DFT results

* Sc-doped zinc-blende GaN (37.5% of cations replaced), fully relaxed, single Ga30Sc18N48 SQS: HSE06 on r2SCAN+rVV10 geometries (remark: not checked against measurements) energy relative to the wurtzite phase 70.1 meV per formula unit